First-principles data

RuAuO3 (space group Pmmm) was studied in PBEsol, where its enthalpy of formation equals -0.59 eV atom⁻¹.
Within PET-MAD-S 1.6 (machine-learned potential), HfMoC2 (space group P63/mmc) is found to have an enthalpy of formation of -0.64 eV atom⁻¹.
Within r2SCAN, Cu2MnI4 (space group I-42m) is found to have an enthalpy of formation of -0.59 eV atom⁻¹.
MgLu3C (space group Pm-3m) was studied in PET-OMAD-S (machine-learned potential), where its enthalpy of formation equals -0.27 eV atom⁻¹.
Within HSE06, Sr2LaCu (space group P4mm) is found to have an enthalpy of formation of 0.02 eV atom⁻¹.
Ba2CaAl (space group P4/mmm) was studied in r2SCAN+SOC, where its enthalpy of formation equals -0.06 eV atom⁻¹.
Sn2CGe (space group P3m1) was studied in HSE06, where its enthalpy of formation equals 0.70 eV atom⁻¹.
CaSi2Al2 (space group P4/nmm) was studied in PBEsol, where its enthalpy of formation equals -0.20 eV atom⁻¹.
ordered SbSeBr0.5Cl0.5 (space group Cm) was studied in rVV10, where its enthalpy of formation equals -0.59 eV atom⁻¹.
Sc3TiN4 (space group Cmmm) was studied in PBEsol, where its enthalpy of formation equals -2.05 eV atom⁻¹.
Within PET-OMAD-S (machine-learned potential), Pb5Si3 (space group Amm2) is found to have an enthalpy of formation of 0.39 eV atom⁻¹.
PbGe12Si3 (space group P3m1) was studied in HSE06, where its enthalpy of formation equals 0.09 eV atom⁻¹.
YZrIn2 (space group Fm-3m) was studied in r2SCAN, where its enthalpy of formation equals -0.38 eV atom⁻¹.
Within SG4, Al5Sn (space group Cmmm) is found to have an enthalpy of formation of 0.06 eV atom⁻¹.
Within LDA, Cs2SrPb2Se4 (space group C2/m) (remark: doubtful: it includes the strain energy of another functional's geometry) is found to have an enthalpy of formation of -1.07 eV atom⁻¹.
Hf2Ti2Al3 (space group P6/mmm) was studied in PET-OMat-S (machine-learned potential), where its enthalpy of formation equals -0.39 eV atom⁻¹.
Within r2SCAN+SOC, La3Y3Zn3Mg2Al (space group Imm2) is found to have an enthalpy of formation of -0.26 eV atom⁻¹.
Within PBEsol, K2CaZnSTe2 (space group Cm) is found to have an enthalpy of formation of -1.10 eV atom⁻¹.
ordered HgS0.5Se0.25Te0.25 (space group Amm2) was studied in r2SCAN, where its enthalpy of formation equals -0.20 eV atom⁻¹.
ordered In0.2Al0.8P0.6As0.4 (space group Imm2) was studied in HSE06, where its enthalpy of formation equals -0.61 eV atom⁻¹.
Ge2S3 (space group R-3) was studied in mBEEF (remark: doubtful: it includes the strain energy of another functional's geometry), where its enthalpy of formation equals -0.09 eV atom⁻¹.
BaPt4Al (space group F-43m) was studied in PET-OMat-S (machine-learned potential), where its enthalpy of formation equals -0.44 eV atom⁻¹.
Within HSE06, CaCu2InS4 (space group I-42m) is found to have an enthalpy of formation of -0.83 eV atom⁻¹.
CsAuZnTe2 (space group Cmme) was studied in rev-vdW-DF2, where its enthalpy of formation equals -0.55 eV atom⁻¹.